Relaxed structures from a DFT study of these cases:
- an N dangling bond (backed by three Ga) with S in place of the N near the interface of SiO2 on the polar faces of Al0.25Ga0.75N
- an N dangling bond (backed by three Ga) near the interface of SiO2 on the polar faces of Al0.25Ga0.75N

They can include metastable forms and reference structures, such as a clean host or a free molecule. Learned potentials proposed many of the starting structures, and made any amorphous part.

A periodic cell (Al20Ga59H5N74O73SSi33, charge +1, net moment 1 μB), relaxed in HSE06:
265
Lattice="11.4786 0 0 -0.4415 11.4701 0 0.8757 -0.6175 24.9292" pbc="T T T"
S 4.143 2.703 0.399
N 2.298 8.84 0.434
N 8.53 7.205 0.503
N 4.651 11.018 0.561
N 9.411 4.175 0.701
N 3.328 5.767 0.726
N 0.187 6.433 0.709
N 5.443 7.948 0.676
N 1.848 0.355 0.839
N 6.317 5.01 0.798
N 10.379 1.124 0.933
N 7.279 1.913 0.852
N 1 3.393 0.854
N 10.735 9.549 0.876
N 7.788 10.332 0.851
Ga 4.102 9.285 1.218
Ga 6.795 0.097 1.34
Ga 3.715 0.687 1.296
Ga 8.109 5.464 1.326
Ga 1.931 7.058 1.273
Ga 10.323 7.707 1.257
Ga 7.238 8.534 1.325
Al 1.03 10.026 1.301
Ga 9.052 2.397 1.426
Ga 2.69 4.087 1.432
Ga 11.15 4.707 1.37
Al 5.032 6.226 1.428
Al 0.601 1.638 1.452
Ga 6.047 3.237 1.46
Al 9.486 10.854 1.458
N 3.731 0.855 3.241
N 10.291 7.719 3.226
N 4.117 9.231 3.214
N 1.112 9.978 3.207
N 6.781 0.102 3.288
N 0.641 1.643 3.312
N 2.818 4.011 3.338
N 11.185 4.696 3.301
N 8.063 5.465 3.276
N 5.02 6.239 3.301
N 1.986 7.019 3.254
N 7.172 8.492 3.263
N 9.452 10.8 3.322
N 8.99 2.417 3.357
N 5.924 3.227 3.358
Ga 1.955 0.327 3.88
Ga 10.338 1.126 3.94
Ga 4.138 2.661 3.904
Al 6.335 4.992 3.934
Al 3.275 5.765 3.924
Ga 0.18 6.487 3.897
Ga 8.532 7.242 3.926
Al 5.438 8.007 3.889
Al 2.397 8.763 3.895
Ga 10.79 9.504 3.878
Ga 7.666 10.289 3.926
Ga 4.588 11.027 3.916
Ga 7.221 1.882 3.963
Ga 1.038 3.431 3.954
Ga 9.412 4.214 3.957
N 1.952 0.345 5.814
N 4.128 2.654 5.843
N 6.337 4.978 5.816
N 3.245 5.76 5.812
N 5.428 8.037 5.787
N 2.417 8.744 5.812
N 10.787 9.518 5.816
N 10.332 1.119 5.866
N 7.199 1.849 5.89
N 1.01 3.447 5.874
N 9.456 4.221 5.887
N 0.2 6.458 5.858
N 8.535 7.258 5.863
N 7.632 10.319 5.873
N 4.607 11.017 5.87
Al 1.941 6.988 6.433
Al 6.774 0.097 6.485
Ga 3.711 0.852 6.474
Ga 0.63 1.625 6.479
Ga 8.992 2.401 6.465
Ga 5.904 3.192 6.488
Ga 2.797 3.959 6.454
Al 11.2 4.701 6.466
Ga 8.091 5.471 6.53
Ga 5.024 6.255 6.51
Ga 10.318 7.751 6.477
Ga 7.186 8.519 6.513
Al 4.153 9.264 6.458
Ga 1.069 10.038 6.462
Ga 9.443 10.787 6.457
N 11.198 4.67 8.342
N 1.943 6.965 8.326
N 6.771 0.114 8.376
N 3.684 0.893 8.422
N 0.662 1.58 8.414
N 8.987 2.387 8.376
N 5.874 3.232 8.435
N 2.825 3.921 8.383
N 10.291 7.776 8.415
N 4.191 9.24 8.364
N 1.079 10.1 8.419
N 9.45 10.77 8.386
N 8.047 5.449 8.472
N 5.073 6.251 8.493
N 7.146 8.488 8.467
Al 4.128 2.68 8.944
Ga 0.132 6.466 8.948
Ga 2.394 8.766 8.918
Ga 10.321 1.104 8.977
Ga 7.217 1.914 9.027
Ga 1.046 3.392 9.04
Ga 9.428 4.168 9.022
Ga 3.289 5.687 9.033
Ga 7.67 10.29 9.009
Ga 4.572 11.049 9.028
Al 1.97 0.374 9.051
Al 6.331 4.955 9.139
Ga 8.526 7.245 9.114
Ga 10.791 9.544 9.087
Al 5.434 8.014 9.155
N 4.097 2.729 10.775
N 2.37 8.69 10.846
N 10.31 1.118 10.874
N 9.444 4.107 10.928
N 0.168 6.489 10.867
N 7.705 10.296 10.921
N 2.006 0.391 10.998
N 7.262 1.918 10.971
N 1.002 3.31 10.981
N 3.214 5.725 11.01
N 8.545 7.246 11.049
N 4.54 11.027 11.011
N 6.324 4.933 11.095
N 5.353 8.081 11.14
N 10.84 9.584 11.08
Al 1.888 6.957 11.177
Ga 6.804 0.115 11.522
Ga 3.815 1.006 11.507
Ga 11.207 4.673 11.525
Al 0.558 1.538 11.556
Al 9.033 2.371 11.551
Ga 5.828 3.084 11.578
Ga 2.758 3.895 11.649
Al 3.952 9.336 11.649
Ga 1.191 10.053 11.578
Ga 9.444 10.835 11.55
Ga 8.17 5.409 11.664
Ga 10.344 7.741 11.744
Ga 7.228 8.546 11.685
Ga 4.982 6.218 11.8
O 5.066 1.986 13.029
O 2.678 9.725 13.099
O 11.716 0.931 13.164
O 9.327 2.131 13.238
H 2.812 3.788 13.171
O 6.94 -0.063 13.29
O 11.384 5.143 13.26
H 10.551 7.852 13.262
O 8.697 5.248 13.378
O 7.524 8.923 13.451
O 4.983 6.039 13.625
O 9.082 11.04 13.724
Si 10.305 1.076 13.948
Si 7.495 10.413 14.039
Si 10.083 5.228 14.191
Si 5.196 2.267 14.643
O 3.279 7.686 14.631
Si 3.002 9.264 14.675
O 6.373 3.402 14.78
O 4.381 10.042 14.904
Si 4.144 6.348 14.965
O 3.726 2.708 15.149
O 10.163 3.99 15.22
O 3.004 5.22 15.245
O 10.089 6.536 15.181
O 10.641 1.45 15.48
O 5.598 1.008 15.556
O 6.909 10.474 15.558
O 1.157 3.23 15.689
Si 2.688 3.743 15.825
O 1.873 9.525 15.802
Si 5.361 10.911 15.847
O 7.749 5.566 15.902
Si 11.072 2.942 16.007
Si 7.118 4.054 16.073
O 5.049 6.564 16.335
Si 8.94 6.644 16.292
O 8.618 8.237 16.524
O 10.911 9.602 16.64
O 8.135 2.991 16.739
Si 0.961 9.358 17.144
O 5.927 4.254 17.158
Si 9.462 9.36 17.344
O 4.856 10.563 17.337
O 2.967 3.783 17.397
O 10.623 3.04 17.571
O 8.622 10.722 17.619
Si 5.593 5.752 17.665
O 9.46 6.163 17.751
O 1.097 7.911 17.91
Si 9.07 2.946 18.07
O 1.414 10.505 18.215
O 6.919 6.259 18.505
O 4.392 5.628 18.731
Si 3.137 4.603 18.751
O 9.857 8.881 18.846
Si 5.362 -0.467 18.887
Si 8.466 0.021 18.936
O 8.88 1.567 18.868
Si 8.428 5.753 18.927
O 1.839 5.534 19.007
O 6.891 -0.084 19.123
O 4.481 0.882 19.127
O 8.581 4.142 19.067
Si 1.389 7.058 19.279
Si 1.651 -0.383 19.72
O 3.403 3.42 19.814
O 4.431 9.726 19.785
O 2.041 1.178 19.869
Si 3.522 1.832 20.036
O 2.588 7.819 20.054
Si 9.927 9.822 20.168
O 11.169 10.842 20.168
O 8.909 6.451 20.305
O 11.573 6.893 20.261
O 8.634 10.765 20.254
Si 3.247 9.129 20.718
O 2.134 10.301 20.792
Si 10.187 7.121 21.038
O 10.012 8.706 21.317
O 4.162 1.796 21.527
O 5.926 -0.266 21.926
O 3.606 8.741 22.276
Si 5.062 0.937 22.504
O 10.146 6.487 22.573
O 6.158 8.639 23.119
O 1.644 7.183 23.193
O 5.472 4.15 23.267
O 8.889 4.179 23.349
O 11.558 4.215 23.295
O 10.171 1.922 23.423
O 2.847 4.596 23.382
O 7.439 6.248 23.425
O 4.052 0.152 23.524
O 1.525 0.842 23.517
O 6.176 1.663 23.49
O 4.747 6.566 23.5
Si 2.655 8.349 23.544
Ga 6.035 10.389 23.463
O 8.212 -0.554 23.587
O 8.699 8.331 23.583
O 10.333 10.338 23.629
Ga 1.279 5.485 23.691
Si 9.034 6.776 23.699
O 1.757 9.714 23.703
Si 10.26 3.464 23.82
Ga 7.164 4.279 23.79
Si 6.163 7.271 23.843
Ga 11.251 0.586 23.883
Si 4.282 5.041 23.854
Si 2.59 -0.222 24.007
Si 8.865 9.86 24.017
H 8.144 1.268 24.758
H 1.917 2.763 24.76
H 11.571 9.041 24.788

A periodic cell (Al20Ga59H5N74O73SSi33), relaxed in HSE06:
265
Lattice="11.4786 0 0 -0.4415 11.4701 0 0.8757 -0.6175 24.9292" pbc="T T T"
N 8.509 7.186 0.491
N 2.303 8.843 0.455
S 4.113 2.721 0.569
N 4.65 11.008 0.594
N 9.398 4.158 0.699
N 6.276 4.916 0.746
N 3.289 5.768 0.749
N 0.163 6.448 0.726
N 5.438 7.916 0.691
N 1.891 0.388 0.848
N 10.398 1.122 0.943
N 7.272 1.89 0.878
N 0.987 3.411 0.879
N 10.754 9.556 0.859
N 7.802 10.314 0.867
Ga 10.295 7.714 1.242
Ga 4.11 9.261 1.221
Ga 6.805 0.073 1.348
Ga 8.046 5.429 1.253
Ga 1.915 7.064 1.282
Ga 7.229 8.508 1.311
Al 1.046 10.053 1.277
Ga 3.739 0.694 1.357
Ga 9.051 2.386 1.417
Ga 11.124 4.713 1.363
Al 5.034 6.168 1.387
Al 0.618 1.647 1.455
Ga 6.04 3.209 1.53
Ga 2.675 4.094 1.49
Al 9.498 10.852 1.453
N 10.279 7.721 3.223
N 4.114 9.219 3.229
N 1.108 9.983 3.203
N 6.783 0.086 3.306
N 3.734 0.836 3.303
N 0.643 1.642 3.324
N 11.169 4.695 3.306
N 8.043 5.454 3.25
N 5.014 6.218 3.291
N 1.974 7.02 3.271
N 7.166 8.483 3.263
N 9.454 10.795 3.324
N 8.987 2.405 3.361
N 5.93 3.207 3.427
N 2.797 4.017 3.399
Ga 1.95 0.322 3.891
Ga 10.338 1.123 3.933
Ga 4.128 2.658 3.919
Ga 9.392 4.212 3.938
Al 6.33 4.985 3.934
Al 3.269 5.768 3.932
Ga 0.168 6.486 3.889
Ga 8.52 7.224 3.903
Al 5.433 7.987 3.874
Al 2.39 8.763 3.892
Ga 10.79 9.499 3.868
Ga 7.669 10.272 3.918
Ga 4.592 11.008 3.932
Ga 7.226 1.863 3.979
Ga 1.02 3.434 3.966
N 1.944 0.34 5.831
N 6.332 4.976 5.825
N 3.241 5.763 5.828
N 5.423 8.028 5.784
N 2.411 8.742 5.818
N 10.784 9.512 5.816
N 10.328 1.113 5.868
N 7.2 1.837 5.91
N 4.12 2.65 5.868
N 0.997 3.443 5.891
N 9.446 4.216 5.882
N 0.192 6.454 5.861
N 8.53 7.248 5.855
N 7.631 10.309 5.877
N 4.607 11.007 5.892
Al 1.933 6.986 6.43
Ga 9.439 10.781 6.449
Al 6.775 0.085 6.489
Ga 3.707 0.844 6.475
Ga 0.623 1.621 6.48
Ga 8.99 2.397 6.461
Ga 5.9 3.186 6.484
Ga 2.789 3.958 6.451
Al 11.188 4.699 6.461
Ga 8.086 5.466 6.523
Ga 5.02 6.251 6.509
Ga 10.309 7.746 6.465
Ga 7.182 8.509 6.5
Al 4.15 9.254 6.455
Ga 1.062 10.033 6.461
N 11.189 4.667 8.342
N 1.936 6.962 8.331
N 6.768 0.106 8.383
N 3.679 0.885 8.43
N 0.656 1.576 8.42
N 8.984 2.383 8.378
N 5.871 3.227 8.438
N 2.818 3.918 8.387
N 10.283 7.772 8.411
N 4.186 9.231 8.367
N 1.073 10.094 8.424
N 9.446 10.766 8.385
N 8.042 5.444 8.473
N 5.068 6.247 8.499
N 7.141 8.481 8.464
Al 4.123 2.676 8.938
Ga 0.123 6.463 8.94
Ga 2.389 8.762 8.915
Al 1.964 0.369 9.047
Ga 10.315 1.1 8.973
Ga 7.214 1.91 9.02
Ga 1.039 3.39 9.034
Ga 9.422 4.164 9.018
Ga 3.284 5.682 9.027
Ga 7.666 10.282 9.002
Ga 4.568 11.042 9.023
Al 6.326 4.95 9.135
Ga 8.52 7.24 9.106
Ga 10.785 9.538 9.079
Al 5.43 8.008 9.152
N 4.092 2.724 10.773
N 2.366 8.687 10.848
N 10.305 1.114 10.873
N 9.438 4.103 10.927
N 0.161 6.486 10.863
N 7.701 10.29 10.917
N 1.998 0.386 10.997
N 7.259 1.914 10.968
N 0.997 3.308 10.979
N 3.209 5.721 11.01
N 8.54 7.241 11.045
N 4.536 11.021 11.011
N 6.318 4.929 11.095
N 5.349 8.078 11.141
N 10.835 9.579 11.077
Al 1.882 6.952 11.165
Ga 6.8 0.111 11.514
Ga 3.807 0.999 11.493
Al 9.027 2.367 11.546
Ga 11.202 4.671 11.519
Ga 9.44 10.83 11.54
Al 0.553 1.537 11.551
Ga 5.824 3.079 11.573
Ga 2.753 3.89 11.643
Al 3.947 9.332 11.649
Ga 1.184 10.048 11.571
Ga 8.165 5.405 11.659
Ga 10.338 7.737 11.737
Ga 7.224 8.541 11.68
Ga 4.977 6.215 11.795
O 5.072 1.988 13.028
O 2.675 9.725 13.102
O 11.716 0.941 13.164
O 9.32 2.13 13.236
H 2.809 3.779 13.166
O 6.943 -0.066 13.282
O 11.38 5.142 13.255
H 10.547 7.849 13.256
O 8.693 5.247 13.374
O 7.529 8.92 13.446
O 4.978 6.051 13.621
O 9.085 11.04 13.72
Si 10.302 1.079 13.944
Si 7.5 10.411 14.03
Si 10.079 5.231 14.185
Si 5.199 2.268 14.64
O 3.269 7.69 14.64
Si 3 9.27 14.679
O 6.374 3.406 14.778
O 4.386 10.042 14.899
Si 4.136 6.351 14.961
O 3.727 2.707 15.143
O 10.162 3.995 15.216
O 2.996 5.218 15.224
O 10.085 6.541 15.171
O 10.634 1.453 15.476
O 6.917 10.474 15.549
O 5.603 1.007 15.551
O 1.155 3.227 15.679
Si 2.686 3.743 15.813
O 1.881 9.542 15.813
Si 5.37 10.909 15.842
O 7.745 5.576 15.892
Si 11.069 2.944 16.003
Si 7.117 4.063 16.07
O 5.039 6.561 16.331
Si 8.939 6.653 16.286
O 8.631 8.248 16.522
O 10.917 9.627 16.639
O 8.136 3.002 16.734
O 5.925 4.258 17.152
Si 0.964 9.38 17.157
Si 9.47 9.375 17.346
O 4.883 10.55 17.33
O 2.967 3.794 17.38
O 10.622 3.043 17.567
O 8.615 10.729 17.619
Si 5.584 5.753 17.664
O 9.457 6.161 17.739
O 1.086 7.929 17.915
Si 9.068 2.953 18.07
O 1.418 10.53 18.225
O 6.914 6.265 18.49
Si 3.124 4.604 18.744
O 4.382 5.628 18.725
O 9.874 8.901 18.844
Si 5.365 -0.469 18.881
Si 8.467 0.025 18.944
O 8.877 1.574 18.861
Si 8.424 5.763 18.921
O 1.823 5.535 18.98
O 6.893 -0.082 19.134
O 4.475 0.878 19.073
O 8.58 4.151 19.061
Si 1.382 7.06 19.279
Si 1.673 -0.382 19.748
O 3.383 3.416 19.794
O 4.434 9.725 19.773
O 2.096 1.164 19.945
Si 3.582 1.837 20.047
O 2.605 7.8 20.028
Si 9.945 9.833 20.176
O 11.18 10.863 20.174
O 8.904 6.482 20.279
O 11.571 6.89 20.265
O 8.648 10.772 20.254
Si 3.263 9.106 20.713
O 2.13 10.253 20.796
Si 10.18 7.12 21.048
O 10.032 8.712 21.314
O 4.352 1.858 21.457
O 5.908 -0.277 21.999
O 3.638 8.687 22.246
Si 5.303 1.115 22.507
O 10.098 6.462 22.558
O 6.531 1.937 23.168
O 5.391 4.241 23.242
O 1.595 7.27 23.242
O 6.16 8.62 23.159
O 11.484 4.282 23.302
O 10.232 1.914 23.408
O 8.792 4.093 23.394
O 2.777 4.666 23.393
O 7.415 6.26 23.398
O 1.583 0.872 23.529
Ga 6.033 10.36 23.487
O 8.211 -0.567 23.625
O 4.17 0.447 23.57
O 4.671 6.624 23.56
O 8.745 8.336 23.583
Si 2.705 8.364 23.552
O 10.348 10.351 23.641
Ga 7.029 3.667 23.69
Ga 1.217 5.548 23.701
Si 8.964 6.75 23.678
O 1.947 9.813 23.692
Si 10.218 3.46 23.808
Si 6.16 7.223 23.841
Ga 11.313 0.587 23.89
Si 4.223 5.08 23.872
Si 2.741 -0.107 24.002
Si 8.881 9.855 24.028
H 8.108 1.248 24.783
H 1.932 2.787 24.786
H 11.575 9.046 24.769
